Calculated properties

When SnSi2Ge3 (I-4m2) is calculated with PET-OMat-S (machine-learned potential), the enthalpy of formation is 0.07 eV/atom.
When Ti2VW3N6 (Imm2, no. 44) is calculated with DFT-r2SCAN, the volume is 9.7 Å³ per atom.